(0001) surface of ruthenium with every fcc hollow occupied by one hydrogen atom, C atom (bonded to 2 N, and to Ru of the surface) of intact adsorbed 1,3-dimethylimidazol-2-ylidene, θ = 0.99 nm⁻²
functional: r2SCAN on r2SCAN+rVV10 geometries
remark: at best metastable, as a reacted form is lower
ground-state Bader charge of C: 0.88 e
Q_Bader of C (final state, incl. core-hole charge): -0.10 e
Bader electrons gained by the adsorbate upon core-hole creation (overestimates the charge transfer): 0.82

bare, unpassivated (0001) surface of the α polymorph of Al2O3, C atom (in CH3Zn; bonded to 3 H and Zn) of reacted ZnMe2 (split into CH3Zn (on O) and CH3 (on Al)), θ = 0.73 nm⁻²
functional: r2SCAN on r2SCAN+rVV10 geometries
remark: other products may be lower
ground-state Bader charge of C: -0.36 e
Q_Bader of C (final state, incl. core-hole charge): -1.16 e
Bader electrons gained by the adsorbate upon core-hole creation (overestimates the charge transfer): 0.16

clean (001)-oriented C54 TiSi2 surface, C atom (bonded to 3 H and Si; one of 3 alike) of intact adsorbed SiHMe3, θ = 0.64 nm⁻²
functional: r2SCAN on r2SCAN+rVV10 geometries
remark: the thin slab distorts; the surface is metastable, as it has a lower form; at best metastable, as a reacted form is lower
ground-state Bader charge of C: -0.80 e
max–min spread in initial-state C 1s chemical shifts among like atoms: 0.06 eV

α-cristobalite SiO2(101) with 4.9 single silanols per nm², C atom (in C4H11NSi; bonded to 3 H and N; one of 2 alike) of the adsorbed product of the step O-SiMe2(NMe2)* + H → O-SiMe(NMe2)(CH2)* + H2 (earlier: SiMe2(NMe2)2 binds at O-H and loses NMe2 as HNMe2), coverage 0.61 per nm²
functional: r2SCAN on r2SCAN+rVV10 geometries
remark: the product may have lower forms
ground-state Bader charge of C: 0.31 e
Q_Bader of C (final state, incl. core-hole charge): -0.78 e
Bader electrons gained by the adsorbate upon core-hole creation (overestimates the charge transfer): 0.08
max–min spread in initial-state C 1s chemical shifts among like atoms: 0.33 eV

bare, unpassivated amorphous InGaZnO4, C atom (bonded to 2 H, C and Ga; one of 2 alike) of intact adsorbed GaEt3, θ = 0.86 nm⁻²
functional: r2SCAN on r2SCAN+rVV10 geometries
remark: one small patch, and a learned potential made the glass; partly dissociated, with a bond stretched by over 18%; at best metastable, as a reacted form is lower
ground-state Bader charge of C: -0.35 e
Q_Bader of C (final state, incl. core-hole charge): -1.20 e
Bader electrons gained by the adsorbate upon core-hole creation (overestimates the charge transfer): 0.14
max–min spread in initial-state C 1s chemical shifts among like atoms: 0.32 eV

4H-SiC, S dopant on a Si site (SSi), 4H polytype, charge +2, on the Si site with 4 C at 1.88 to 1.89 Å, atom: C with 1 S at 1.80 Å and 3 Si at 1.95 to 1.96 Å, 1.8 Å from the defect
functional: r²SCAN
ground-state Bader charge of C: -1.87 e
shift in the QTAIM atomic charge of C from its value in the defect-free crystal: 0.86 e

clean (100) surface of silicon with p(2×2) ordering of buckled dimers, C atom (bonded to 3 H and N; one of 8 alike) of intact adsorbed Zr(NMe2)4, θ = 0.85 nm⁻²
functional: r2SCAN on r2SCAN+rVV10 geometries
ground-state Bader charge of C: 0.39 e
Q_Bader of C (final state, incl. core-hole charge): -0.78 e
Bader electrons gained by the adsorbate upon core-hole creation (overestimates the charge transfer): 0.30
max–min spread in initial-state C 1s chemical shifts among like atoms: 0.52 eV

adsorbate-free Mo (110) facet, C atom (bonded to 2 C, and to 3 Mo of the surface; one of 2 alike) of intact adsorbed 3-hexyne, θ = 0.89 nm⁻²
functional: r2SCAN on r2SCAN+rVV10 geometries
ground-state Bader charge of C: -0.65 e
Q_Bader of C (final state, incl. core-hole charge): -1.33 e
Bader electrons gained by the adsorbate upon core-hole creation (overestimates the charge transfer): 0.92

adsorbate-free W (110) facet, C atom (bonded to 2 O, and to 2 W of the surface) of intact adsorbed CO2, θ = 0.88 nm⁻²
functional: r2SCAN on r2SCAN+rVV10 geometries
remark: at best metastable, as a reacted form is lower
ground-state Bader charge of C: 0.80 e
Q_Bader of C (final state, incl. core-hole charge): -0.05 e
Bader electrons gained by the adsorbate upon core-hole creation (overestimates the charge transfer): 0.99

bare NiSi(010), in the setting Pnma, whose b is the shortest axis, C atom (bonded to H and 2 C, and to Si of the surface) of intact adsorbed CoCp(CO)2, coverage 0.89 per nm²
functional: r2SCAN on r2SCAN+rVV10 geometries
remark: the thin slab distorts; the surface is metastable, as it has a lower form; partly dissociated, with a bond stretched by over 18%; a bond of the surface opens
ground-state Bader charge of C: -0.58 e
Q_Bader of C (final state, incl. core-hole charge): -1.29 e
Bader electrons gained by the adsorbate upon core-hole creation (overestimates the charge transfer): 0.72

clean TiN(100) slab, C atom (bonded to H, 2 C and Ru; one of 5 alike) of intact adsorbed (benzene)(1,3-cyclohexadiene)ruthenium, θ = 0.86 nm⁻²
functional: r2SCAN on r2SCAN+rVV10 geometries
remark: partly dissociated, with a bond stretched by over 18%
ground-state Bader charge of C: -0.07 e
Q_Bader of C (final state, incl. core-hole charge): -1.11 e
Bader electrons gained by the adsorbate upon core-hole creation (overestimates the charge transfer): 0.76
max–min spread in initial-state C 1s chemical shifts among like atoms: 0.48 eV

bare monoclinic HfO2(-111), C atom (bonded to 3 H and Ga; C-Ga 1.96 Å) of intact adsorbed GaMe3, coverage 0.76 per nm²
functional: r2SCAN on r2SCAN+rVV10 geometries
ground-state Bader charge of C: -0.42 e
Q_Bader of C (final state, incl. core-hole charge): -1.20 e
Bader electrons gained by the adsorbate upon core-hole creation (overestimates the charge transfer): 0.12